1. low-density amorphous InGaZnO4 (5.24 g/cm³), O atom (bonded to 2 In and 2 Zn; 2.87 Å from the defect) at an O vacancy holding one H (charge +1; as H on metal; the missing O was bonded to 2 In and 1 Zn; nearest metals In at 2.0 Å, In at 2.1 Å, Zn at 2.2 Å, Zn at 3.1 Å and Ga at 3.2 Å): r2SCAN (remark: not checked against measurements; a learned potential made the glass; without the cell's charged background, about 0.2 eV higher per unit of positive charge; with the core hole its sign may differ) O 1s XPS binding energy shift (initial-state approximation) referenced to the mean of all O sites in the defect-free film -0.05 eV, O 1s binding energy shift in the initial-state approximation, relative to the same atom without the defect 0.24 eV